Simulation summary

| crystal | symmetry | case | functional | remark | result |
|---|---|---|---|---|---|
| W2Si | Fddd, No. 70 | - | LDA | - | density of states within about 0.4 eV of the Fermi level 0.505 states/eV per atom |
| Ti2Br3ClI2 | Pm, No. 6 | - | rev-vdW-DF2 | doubtful: the cells may differ in a second way, such as a distortion that only some of them made, so their differences needn't come from the stated change | density of states within about 0.4 eV of the Fermi level 0.940 states/eV per atom; energy of mixing from TiBr2I and TiCl2I in the Cmcm structure -0.759 meV/atom |
| NbWS3Se | P3m1, No. 156 | neutral sulfur vacancy (V_S) (site 1 of 6), 48-atom cell | rVV10 | - | density of states within about 0.4 eV of the Fermi level 0.428 states/eV per atom |
| Y6BiSe5 | C2/m, No. 12 | - | LDA | - | density of states within about 0.4 eV of the Fermi level 0.456 states/eV per atom |